First-principles data

compound, case, method, remark, result
cubic In2O3, "substitutional tin on the indium site (SnIn), In site with S6 symmetry, charge state +1, free-carrier scattering neglected", r2SCAN + T-matrix and Boltzmann transport, this method missed its lab check on dopants that give free carriers; the defect's scattering is probably a little low, lattice thermal conductivity at room temperature for a defect concentration of 1 × 10¹⁷ cm⁻³ 13.4 W/(m·K); lattice component of the thermal conductivity at room temperature with 1 × 10¹⁸ defects per cm³ 13.4 W/(m·K); κ_lat(300 K) at a defect concentration of 1×10¹⁹ cm⁻³ 13.4 W/(m·K); lattice heat conductivity for 1 × 10²⁰ defects per cubic centimetre at room temperature 13.2 W/(m·K); phonon thermal conductivity at room temperature and a defect density of 1 × 10²¹ cm⁻³ 12.0 W/(m·K)
"indium gallium oxide (amorphous, 1 In per 2 Ga)", "Ga atom (bonded to 4 O; 3.60 Å from the defect) at an O vacancy holding two H (charge 0; as two H on metals; the missing O was bonded to 4 Ga; nearest metals Ga at 1.6 Å, Ga at 2.1 Å, Ga at 2.3 Å, Ga at 2.3 Å and Ga at 3.2 Å)", HSE06 on r2SCAN geometries, such values missed their lab check; a learned potential made the glass, ⁷¹Ga C_Q 16.5 MHz